At the PBEsol at r²SCAN's lattice level, a Mg atom occupying a Sc lattice site adjacent to a N atom occupying an O lattice site in cubic Sc2O3 in Ia-3, no. 206 (q = +3, point group C1) shows a mean distance from N to 2 O neighbours (for the defect's N) of 1.360 Å and a mean distance from Mg to 3 O neighbours (for the defect's Mg) of 2.012 Å.
According to transition-state theory on PBEsol with r²SCAN+rVV10's prefactor, an isolated V adatom on the bare GaN(10-10) surface (remark: the same calculation in r2SCAN+rVV10 missed its lab check on barriers; the adatom is metastable, as it's lower once it enters or rearranges the surface; assumes that the spin changes freely along the path; functionals disagree on its spin) has a rate per path of hopping in the easiest direction (25 °C) of 0.011 s⁻¹, a rate per path of hopping in the easiest direction (100 °C) of 11 s⁻¹, a rate per path of hopping in the easiest direction (250 °C) of 28000 s⁻¹ and a rate per path of hopping in the easiest direction (400 °C) of 2.2e+06 s⁻¹.
According to B3LYP-D4/C-PCM, the intermediate in aqueous HO2⁻ oxidation of the Si-Ge bond in the Si(GeH3)(OH)2-GeH3 SiGe cluster model (no further explicit waters, etchant at 1 mol/L, multistep oxidation; at this point: adduct) has a Si-Ge distance (bond to the leaving group) of 2.438 Å.
According to r²SCAN on PBEsol geometries, randomly placed Cu atoms on Ru sites in Ru in P6_3/mmc, no. 194 (6.2 defects per 100 lattice sites) has a rough share of the projected density of states at the Fermi level (on Ru) of 97 % and a rough share of the projected density of states at the Fermi level (on Cu) of 3 %.